DFT results

According to HSE06 on r²SCAN+rVV10 geometries, the P21/c monoclinic phase of HfO2 with Ca dopants on 3.12% of cation sites and W co-dopants on 3.12% (zero external stress, random alloy modelled by one Hf30CaWO64 SQS) (remark: not checked against measurements) has a calculated bandgap energy (counting any defect levels) of 3.69 eV.
At the HSE06 on r²SCAN+rVV10 geometries level, the wurtzite polymorph of AlN with As substituting for 2.08 of every 100 anions (Al48N47As supercell, zero stress) (remark: this method missed its lab check) shows a calculated bandgap energy (counting any defect levels) of 4.38 eV.
At the LDA level, zinc blende Zn0.67Mg0.33O with In on 12.5% of the cation sites and compensating vacancies on 6.25% of the cation sites (stress-free, one quasi-random Zn23Mg16In6O48 cell) (remark: the same calculation in HSE06 missed its lab check) shows a calculated bandgap energy (counting any defect levels) of 0.87 eV.
At the HSE06 on r²SCAN+rVV10 geometries level, antipolar orthorhombic (Pbca) ZrO2 with Mg on 6.25% of the cation sites and compensating vacancies on 3.12% of the O sites (clamped to the polar phase's (111) plane at 0% biaxial strain, in its own lowest orientation, one quasi-random Zr30Mg2O62 cell) (remark: not checked against measurements) shows a calculated bandgap energy (counting any defect levels) of 5.24 eV.
According to HSE06 on r²SCAN+rVV10 geometries, Ga-Gd co-doped h-BN-like AlN (8.33% Ga, 8.33% Gd of cation sites), constrained to be planar (zero external stress, random alloy modelled by one Al40Ga4Gd4N48 SQS) (remark: this method missed its lab check; 4f levels left out) has a calculated bandgap energy (counting any defect levels) of 3.81 eV.
According to LDA, cubic zinc-blende AlN with 12.5% of the cations substituted by Be and 12.5% by Sn (zero external stress, random alloy modelled by one Al36Be6Sn6N48 SQS) (remark: the same calculation in HSE06 missed its lab check) has a calculated bandgap energy (counting any defect levels) of 2.53 eV.
At the HSE06 on r²SCAN+rVV10 geometries level, monoclinic (P21/c) HfO2 with Al on 9.38% of the cation sites and P on 9.38% of the cation sites (stress-free, one quasi-random Hf26Al3P3O64 cell) (remark: not checked against measurements) shows a calculated bandgap energy (counting any defect levels) of 5.60 eV.
At the HSE06 on r²SCAN+rVV10 geometries level, polar Pca2₁ ZrO2 containing Nd on 6.25% of cation sites together with compensating O-site vacancies on 1.56% of O sites (biaxially strained (0%) (111) film, single Zr30Nd2O63 SQS, coherent polarization reversal through the tetragonal structure) (remark: 4f levels left out) shows a calculated bandgap energy (at the transition state) of 4.95 eV.
At the HSE06 on r²SCAN+rVV10 geometries level, AlN in the NaCl (B1) structure containing 12.5% beryllium and 12.5% titanium on the metal sites (zero external stress, random alloy modelled by one Al36Be6Ti6N48 SQS) (remark: this method missed its lab check) shows a calculated bandgap energy (counting any defect levels) of 2.45 eV.
According to PBEsol, cubic zinc-blende AlN with 4.17% of the cations substituted by In and 4.17% by Y (zero external stress, random alloy modelled by one Al44In2Y2N48 SQS) (remark: the same calculation in HSE06 missed its lab check) has a calculated bandgap energy (counting any defect levels) of 2.99 eV.
According to HSE06 on r²SCAN+rVV10 geometries, polar o-Hf0.5Zr0.5O2 with 12.5% of the cations replaced by Ce ((001) film, +2% biaxial strain, Hf14Zr14Ce4O64 SQS cell, homogeneous polarization switching via Pbcm with O crossing the cation planes) has a calculated bandgap energy (at the transition state) of 3.47 eV.
According to r2SCAN, the P21/c monoclinic phase of HfO2 with Sc dopants on 3.12% of cation sites and P co-dopants on 3.12% (zero external stress, random alloy modelled by one Hf30ScPO64 SQS) (remark: not checked against measurements) has a calculated bandgap energy (counting any defect levels) of 4.66 eV.